{"formula": "trigonal ReBiPbO7", "sg": "No. 147", "xc": "HSE06", "calculated Eg (direct) [eV]": 3.37}
{"formula": "cubic Cu3Pd", "sg": "No. 225", "xc": "PBE", "theoretical density [g cm⁻³]": 9.54, "decomposition energy ΔEd (compound minus competing phases) [meV per atom]": 46, "cohesive energy per atom [eV/atom]": 3.63, "electronic DOS g(EF) [per eV per atom]": 0.35}